Computed values

GGA-PBEsol gives neutral aluminum on the platinum site (AlPt) in Al$_{3}$PtY$_{4}$ (space group Pmm2) (32-atom simulation cell) a density of states within about 0.4 eV of the Fermi level of 0.879 states/eV per atom.

r²SCAN gives Ni$_{7}$Pd$_{5}$ (space group C2/m) a lattice constant a of 13.34 Å, a lattice constant b of 2.652 Å, a lattice constant c of 9.711 Å, a density of 10.32 g/cm³, a mean distance to the nearest neighbour of 2.528 Å and a β of the conventional cell of 118.0 °.

PET-MAD-S 1.6 (machine-learned potential) gives GeSi$_{8}$C (space group R3m) an elastic constant C44 of 56.57 GPa, a Poisson's ratio (Hill average) of 0.246, a Vickers hardness (empirical estimate) of 8.929 GPa, a longitudinal speed of sound in a polycrystal of 7.921 km/s, a transverse speed of sound in a polycrystal of 4.597 km/s and an elastic Debye temperature of 575.7 K.

MS2 gives the neutral lanthanum vacancy (VLa) in LaCaPTe (space group R3m) (28-atom simulation cell, with respect to the elemental phases) (remark: doubtful: it includes the strain energy of another functional's geometry) a defect formation energy of 7.31 eV.

HSE gives OsBaF$_{6}$ (space group R$\bar{3}$) (remark: doubtful) a mean electron mass of 8.93 electron masses.

HISS predicts that silver on the nickel site (AgNi) in Cu3Au-type SnNi$_{3}$ (1 in every 24 substituted) has a density of states within about 0.4 eV of the Fermi level of 0.279 states/eV per atom.

rVV10 gives SnPbS$_{2}$ (space group R3m) a calculated widest gap near the Fermi level of 0.680 eV and a calculated gap between filled and empty levels of 0.680 eV. Experiment gives SnPbS2 (Pnma) an optical gap of 1.05 eV.

SevenNet-l3i5 (machine-learned potential) gives Co substituting for In in AgInSe2 (space group R-3m) (1 in 7) a substitution energy of 1.11 eV.